Calculated properties

With r2SCAN+U, we obtain for TiV3O9 in C2/m a ρ of 3.68 g/cm3, an E_hull (compound itself excluded from the hull) of 40 meV atom⁻¹ and a density of states at the Fermi level of 0.08 per eV per atom. With r2SCAN+rVV10, we obtain for K2P2S6 in Immm a ρ of 2.19 g/cm3, an E_hull (compound itself excluded from the hull) of -46 meV atom⁻¹ and an E_coh of 3.54 eV per atom. With r²SCAN, we obtain for MgGa2SnN4 in Pmn21 a ρ of 5.59 g/cm3, an E_hull (compound itself excluded from the hull) of 21 meV atom⁻¹ and an E_coh of 4.28 eV per atom. With r2SCAN+rVV10, we obtain for AgCuHgSnTe4 in I-4 a ρ of 6.61 g/cm3, an E_hull (compound itself excluded from the hull) of 10 meV atom⁻¹ and an E_coh of 2.85 eV per atom. With r2SCAN+rVV10, we obtain for RbPb2F5 in I4/mcm a ρ of 6.74 g/cm3, an E_hull (compound itself excluded from the hull) of 62 meV atom⁻¹ and an E_coh of 4.03 eV per atom. Calculations on In2TeS2 in I4_1md with r2SCAN+rVV10 yield a ρ of 4.52 g/cm3, an E_hull (compound itself excluded from the hull) of 35 meV atom⁻¹ and an E_coh of 3.41 eV per atom. With r²SCAN, we obtain for Rh5AuGa4 in R-3m a ρ of 11.71 g/cm3, an E_hull (compound itself excluded from the hull) of 8 meV atom⁻¹, an E_coh of 4.78 eV per atom and a density of states at the Fermi level of 0.33 per eV per atom. Calculations on SrCd(CO3)2 in R-3 with r²SCAN yield a ρ of 4.13 g/cm3, an E_hull (compound itself excluded from the hull) of 26 meV atom⁻¹ and an E_coh of 5.47 eV per atom. With r²SCAN, we obtain for TlScS2 in P6_3/mmc a ρ of 5.61 g/cm3, an E_hull (compound itself excluded from the hull) of -20 meV atom⁻¹ and an E_coh of 4.60 eV per atom. With r²SCAN, we obtain for Mn2ZnN in Cmcm a ρ of 6.67 g/cm3, an E_hull (compound itself excluded from the hull) of 16 meV atom⁻¹, an E_coh of 3.57 eV per atom and a density of states at the Fermi level of 0.22 per eV per atom. With r2SCAN+rVV10, we obtain for In2SnBi2 in C2/m (no spin) a ρ of 8.59 g/cm3, an E_coh of 2.71 eV per atom and a density of states at the Fermi level of 0.434 per eV per atom. With r²SCAN, we obtain for La12Co6Pb in Im-3 a ρ of 6.94 g/cm3, an E_hull (compound itself excluded from the hull) of 55 meV atom⁻¹, an E_coh of 4.23 eV per atom and a density of states at the Fermi level of 0.63 per eV per atom. With r²SCAN, we obtain for Mg4Rh3Au in R-3m a ρ of 8.24 g/cm3, an E_hull (compound itself excluded from the hull) of 0 meV atom⁻¹, an E_coh of 3.87 eV per atom and a density of states at the Fermi level of 0.37 per eV per atom. With optB86b-vdW, we obtain for HfTe in P4/nmm a ρ of 10.48 g/cm3, an E_hull (compound itself excluded from the hull) of 3 meV atom⁻¹ and a density of states at the Fermi level of 0.62 per eV per atom. Calculations on Ruddlesden-Popper strontium orthotitanate in I4/mmm with r²SCAN yield a ρ of 5.01 g/cm3, an E_hull (compound itself excluded from the hull) of -11 meV atom⁻¹ and an E_coh of 6.14 eV per atom. When Sr2TiO4 (I4/mmm) is measured, the density is 4.7 g/cm³. With r²SCAN, we obtain for Ca2P2Se6 in P2_1/c a ρ of 4.04 g/cm3, an E_hull (compound itself excluded from the hull) of -83 meV atom⁻¹ and an E_coh of 3.67 eV per atom. With r²SCAN, we obtain for Sc2Se2S in C2/m a ρ of 4.01 g/cm3, an E_hull (compound itself excluded from the hull) of 8 meV atom⁻¹ and an E_coh of 5.25 eV per atom. With r²SCAN, we obtain for Ca3LaAu4 in Im-3m a ρ of 8.97 g/cm3, an E_hull (compound itself excluded from the hull) of 36 meV atom⁻¹, an E_coh of 3.81 eV per atom and a density of states at the Fermi level of 0.67 per eV per atom. With r2SCAN+rVV10, we obtain for tetragonal Na3PS4 in P-421c a ρ of 2.28 g/cm3 and an E_coh of 3.47 eV per atom. Measurements on Na3PS4 (cubic, I-43m) find a density of 2.2 g/cm³ (approximate value). With r²SCAN, we obtain for Ni3(O2)4 in R-3 a ρ of 5.02 g/cm3, an E_coh of 3.89 eV per atom and a density of states at the Fermi level of 0.30 per eV per atom. Calculations on MgAu2SnS4 in P-42m with r²SCAN yield a ρ of 5.89 g/cm3, an E_hull (compound itself excluded from the hull) of 177 meV atom⁻¹ and an E_coh of 3.42 eV per atom. Calculations on ZrSnTe4 in P2/m with r²SCAN yield a ρ of 5.86 g/cm3, an E_hull (compound itself excluded from the hull) of 80 meV atom⁻¹, an E_coh of 3.56 eV per atom and a density of states at the Fermi level of 0.35 per eV per atom. Calculations on TiIrZn in Pnma with r²SCAN yield a ρ of 11.47 g/cm3, an E_hull (compound itself excluded from the hull) of 87 meV atom⁻¹, an E_coh of 5.05 eV per atom and a density of states at the Fermi level of 0.52 per eV per atom. Calculations on NbCrSi in P-62m with r²SCAN yield a ρ of 6.52 g/cm3, an E_hull (compound itself excluded from the hull) of 29 meV atom⁻¹, an E_coh of 5.33 eV per atom and a density of states at the Fermi level of 0.48 per eV per atom. Experiment gives it a density of 6.6 g/cm³ (Fe2P type, direct density measurement).